Computed values

diffusion of the interstitial O along the (211) twin boundary in C11b WSi2 was studied in DFT (r2SCAN) (remark: not checked against measurements), where its segregation energy of the defect from the WSi2 lattice interior (negative = trapped at the boundary) equals -2.36 eV.